When the (0 0 1) facet of FeGeO₃ clinopyroxene (film thickness 7.5 Å) is calculated with DFT (PBEsol), the surface energy per unit area is 1.15 J m⁻².

When the (001) surface of BaAgVTe3 in P21/m (9.5 Å film) is calculated with HISS, the max. atomic spin moment ms is 2.220 μB.